DFT results

We ran LAK on r²SCAN geometries on an O atom (bonded to 1 In, 1 Ga and 2 Zn at 1.91 to 2.15 Å) (the higher in coupling of 2 such) in amorphous mixed oxide of indium, gallium and zinc in the atomic proportions 1:1:2 (undefected host, quenched structure no. 4) (remark: such values missed their lab check; a learned potential made the glass) and found that its quadrupole coupling C_Q of ¹⁷O is 2.28 MHz.
We ran HSE06 on r²SCAN geometries on an O atom (neighbours Ga at 1.86 Å (which has 4 O), In at 2.13 Å (5 O), In at 2.21 Å (5 O); 2.43 Å from the defect) at an O vacancy (charge +2; the missing O was bonded to 3 In and 1 Ga; nearest metals In at 2.2 Å, Ga at 2.3 Å, In at 2.3 Å, In at 2.8 Å and Ga at 3.1 Å) in amorphous In-Ga oxide (In:Ga = 3:1) (remark: such values missed their lab check; a learned potential made the glass; the sign means little, as η is near 1) and found that its quadrupole coupling C_Q of ¹⁷O is 4.73 MHz and its field-gradient asymmetry η is 0.99.
When an O atom (bonded to 3 In; to 4 In without the defect; 3.45 Å from the defect) at interstitial H (charge -1; as a hydroxyl; nearest metals Ga at 2.3 Å, Zn at 2.5 Å, Zn at 2.6 Å, In at 3.0 Å and Zn at 3.1 Å) in melt-quenched amorphous InGaZnO<sub>4</sub> (quench rate 3 K/ps) is calculated with HSE06 on r²SCAN geometries (remark: such values missed their lab check; a learned potential made the glass; it may ionize in a larger cell; metals trap two of the electrons, and in HSE06 such forms are almost never as stable as charge +1), the quadrupole coupling C_Q of ¹⁷O is 5.81 MHz.
When an O atom (bonded to 2 Ga and 2 Zn; 3.33 Å from the defect) at interstitial H (charge +1; as a hydroxyl; nearest metals Zn at 2.4 Å, Ga at 2.5 Å, Zn at 2.7 Å, Zn at 2.7 Å and Zn at 2.7 Å) in amorphous mixed oxide of indium, gallium and zinc in the atomic proportions 1:1:4 is calculated with LAK on r²SCAN geometries (remark: such values missed their lab check; a learned potential made the glass; includes a lasting rearrangement of the glass), the quadrupole coupling C_Q of ¹⁷O is 2.43 MHz.
We ran HSE06 on r²SCAN geometries on an O atom (bonded to 1 In, 1 Ga and 1 Zn; 3.21 Å from the defect) at an O vacancy holding one H (charge +1; as H on metal; the missing O was bonded to 1 In, 1 Ga and 1 Zn; nearest metals Ga at 1.8 Å, Zn at 1.9 Å, In at 2.2 Å, In at 3.5 Å and Ga at 3.5 Å) in amorphous mixed oxide of indium, gallium and zinc in the atomic proportions 2:1:2 (remark: such values missed their lab check; a learned potential made the glass) and found that its quadrupole coupling C_Q of ¹⁷O is 4.31 MHz.
When an O atom (bonded to 3 Zn; 3.62 Å from the defect) at interstitial H (charge -1; as a hydroxyl; nearest metals Ga at 2.3 Å, Zn at 2.4 Å, Zn at 2.7 Å, Zn at 2.8 Å and In at 3.0 Å) in amorphous In-Ga-Zn oxide (In:Ga:Zn = 1:3:6) is calculated with LAK on r²SCAN geometries (remark: such values missed their lab check; a learned potential made the glass; metals trap two of the electrons, and in HSE06 such forms are almost never as stable as charge +1), the quadrupole coupling C_Q of ¹⁷O is 3.84 MHz.
We ran LAK on r²SCAN geometries on an O atom (bonded to 2 In and 2 Zn; 3.59 Å from the defect) at an O vacancy (charge +2; the missing O was bonded to 2 In and 2 Zn; nearest metals Zn at 2.1 Å, In at 2.4 Å, In at 2.5 Å, Zn at 2.5 Å and In at 3.2 Å) in amorphous mixed oxide of indium, gallium and zinc in the atomic proportions 3:1:2 (remark: such values missed their lab check; a learned potential made the glass) and found that its quadrupole coupling C_Q of ¹⁷O is 3.19 MHz.
We ran r²SCAN with semicore states on an O atom (bonded to 3 Ga at 1.80 to 2.01 Å) in amorphous form of Ga<sub>2</sub>O<sub>3</sub> (undefected host, quenched structure no. 3) (remark: such values missed their lab check; a learned potential made the glass) and found that its quadrupole coupling C_Q of ¹⁷O is 5.84 MHz.
When an O atom (bonded to 1 In and 2 Ga; 3.76 Å from the defect) at an O vacancy holding one H (charge +1; as H on metal; the missing O was bonded to 1 In and 3 Ga; nearest metals Ga at 1.8 Å, In at 2.0 Å, Ga at 2.5 Å, Ga at 2.7 Å and Ga at 3.0 Å) in amorphous In-Ga oxide (In:Ga = 1:1) is calculated with HSE06 on r²SCAN geometries (remark: such values missed their lab check; a learned potential made the glass), the quadrupole coupling C_Q of ¹⁷O is 5.39 MHz.
When an O atom (neighbours Zn at 1.97 Å (which has 3 O), In at 2.12 Å (5 O), In at 2.23 Å (5 O), In at 2.27 Å (6 O); 2.7 Å from the defect) at an O vacancy (charge +2; the missing O was bonded to 2 In and 2 Zn; nearest metals Zn at 2.3 Å, In at 2.5 Å, In at 2.7 Å, Zn at 3.1 Å and Zn at 3.2 Å) in amorphous In-Zn oxide (In:Zn = 1:1) is calculated with LAK on r²SCAN geometries (remark: such values missed their lab check; a learned potential made the glass), the quadrupole coupling C_Q of ¹⁷O is -1.92 MHz and the field-gradient asymmetry η is 0.58.
When an O atom (bonded to 2 In and 2 Zn; 3.72 Å from the defect) at interstitial H (charge +1; as a hydroxyl; nearest metals In at 2.6 Å, Zn at 2.6 Å, In at 2.7 Å, In at 2.8 Å and Ga at 3.2 Å) in amorphous mixed oxide of indium, gallium and zinc in the atomic proportions 4:1:1 is calculated with LAK on r²SCAN geometries (remark: such values missed their lab check; a learned potential made the glass), the quadrupole coupling C_Q of ¹⁷O is -1.95 MHz.
We ran HSE06 on r²SCAN geometries on an O atom (bonded to 2 In and 1 Zn; to 2 In and 2 Zn without the defect; 2.30 Å from the defect) at an O vacancy holding one H (charge +1; as H on metal; the missing O was bonded to 3 In and 1 Zn; nearest metals Zn at 2.0 Å, In at 2.1 Å, In at 2.2 Å, In at 2.7 Å and Zn at 2.8 Å) in amorphous In-Zn oxide (In:Zn = 1:3) (remark: such values missed their lab check; a learned potential made the glass; the sign means little, as η is near 1) and found that its quadrupole coupling C_Q of ¹⁷O is 2.92 MHz.